DFT results

1. IrTl₂Br₂Cl₄ (space group C2/m, No. 12): r2SCAN Curie point temperature 152 K, magnetic transition temperature from mean-field theory (MFT) 191 K, Weiss constant θ 191 K, bandwidth of the spin-wave dispersion 141 meV
2. Ag₂TmTbO₄ (space group P-3m1, No. 164): r2SCAN energy spacing of the two uppermost valence bands 0.00 eV
3. Al₂CuFe (space group P4/mmm, No. 123): r2SCAN largest sphere-integrated spin magnetic moment 1.95 Bohr magnetons
4. Al₅CuNiSr (space group Imm2, No. 44): r2SCAN ΔHf -0.42 eV per atom
5. EuBr₂ (space group P4/n, No. 85): r²SCAN+rVV10 bulk elastic modulus 30 GPa
6. double perovskite ReFeCa₂O₆: r²SCAN+U mean Ca Bader volume 11.3 Å³, mean Fe Bader volume 8.9 Å³, mean Re Bader volume 9.3 Å³, mean O Bader volume 12.6 Å³
7. GaCs₆Sb₃ (space group P2₁/m, No. 11): r²SCAN+rVV10 Vzz(Ga) 13.0 ×10²¹ V/m², η of the EFG at Ga 0.14, Ga quadrupolar coupling constant CQ (absolute value) 53.6 MHz, frequency of the uppermost Ga NQR line 26.9 MHz
8. Cu₇Pd₃ (space group C2/m, No. 12): r2SCAN mean Pd Bader volume 15.6 Å³, mean Cu Bader volume 11.3 Å³
9. Ti4ZnN2 (space group Cmcm): r2SCAN Ti 3d PDOS per atom integrated over occupied states 2.8, occupied Ti 3d band center relative to the Fermi level -2.27 eV, Zn 3d PDOS per atom integrated over occupied states 9.9, occupied Zn 3d band center relative to the Fermi level -7.47 eV, N 2p PDOS per atom integrated over occupied states 4.2, occupied N 2p band center relative to the Fermi level -5.18 eV
10. La3CrIn3Ge2 (space group P-62m): r2SCAN Ge 4p PDOS per atom integrated over occupied states 2.8, occupied Ge 4p band center relative to the Fermi level -2.22 eV
11. CoZr₂Sc (space group Pnma, No. 62): r2SCAN reflectivity at 450 nm 53 %, reflectivity at 550 nm 58 %, reflectivity at 633 nm 57 %, reflectivity at 650 nm 58 %
12. Zn₁₆Cu₇Hf₆ (space group Fm-3m, No. 225): r2SCAN nearest-neighbour Cu–Zn distance 2.43 Å, nearest-neighbour Hf–Zn distance 2.84 Å